Simulation summary

Calculations on V6AlGe in Pm-3 with HSE06 yield a ΔH_f of -0.32 eV atom⁻¹.

Calculations on SrPdAl3 in Fmm2, #42 with r²SCAN yield a density of states N(E) averaged over approximately E_F ± 0.4 eV of 0.420 states/eV per atom.

Calculations on BaInFeF6 in P3m1 with r²SCAN (remark: without LO-TO splitting) yield a highest optical phonon frequency at Γ of 505 cm-1.

Calculations on TiTaNb2W4 in C2/m, #12 with PBEsol yield a density of states N(E) averaged over approximately E_F ± 0.2 eV of 0.975 states/eV per atom, a modulus of rigidity (Hill average) of 69.02 GPa, an E_VRH of 189.1 GPa, a Poisson's ratio (Voigt–Reuss–Hill average) of 0.370, an aggregate compressional wave velocity V_P of 4.765 km/s and a shear sound speed (polycrystalline) of 2.167 km/s.

Calculations on CoNi2Pt3Cu6 in C2/m, #12 with HSE06 (remark: doubtful) yield an atomic volume of 13.1 Å^3/atom.

Calculations on CaPtSiGe2 in I4mm, #107 (-1.2% biaxial strain in the (110) plane) with r²SCAN yield a strain perpendicular to the (110) plane of 1.471 %.

Calculations on Hf2TiRh in P4/mmm, #123 (on the lattice of Hf2ZrRh) with PBEsol yield a density of states N(E) averaged over approximately E_F ± 0.2 eV of 1.270 states/eV per atom.

Calculations on TaZr3C2N2 in P-6m2, #187 with PBEsol yield a density of states N(E) averaged over approximately E_F ± 0.2 eV of 0.359 states/eV per atom, a modulus of rigidity (Hill average) of 164.1 GPa, an E_VRH of 409.5 GPa, a C11 of 509.6 GPa, a C12 of 158.2 GPa and a C13 of 136.8 GPa.

Calculations on Zr3PtS4Se2Te2 in P1 with LDA yield a ΔH_f of -1.12 eV atom⁻¹.

With HSE06, we obtain for PdNi in Pm-3m an atomic volume of 13.2 Å^3/atom.

Calculations on Ag2Au in I4/mmm, #139 with HSEsol+SOC yield a density of states N(E) averaged over approximately E_F ± 0.2 eV of 0.195 states/eV per atom and an average Fermi velocity of 14.31 10⁵ m/s.

Calculations on ScGaAl2N4 in P2/m, #10 (on the lattice of ScInAl2N4) with LDA yield a computed lowest direct bandgap of 1.792 eV.